Q: What does DFT-r2SCAN give for AuPdVTa5 (Pmm2) ((1,1) superlattice)?
A: The density of states within about 0.4 eV of the Fermi level is 0.886 states/eV per atom, the spin polarisation near the Fermi level is 17.36 % and the largest spin moment on one atom is 1.377 μB.

Task: estimate the DFT-PBEsol result for Ti6CN2 (P-31m) (remark: doubtful).
Answer: net moment 0.07 μB per atom

Task: estimate the MS1 result for WTiSi2O8 (Imm2) ((1,1) superlattice).
Answer: net moment 0.05 μB per atom

Task: estimate the HISS result for BaMgCoGa2 (P4/mmm).
Answer: density of states within about 0.4 eV of the Fermi level 0.431 states/eV per atom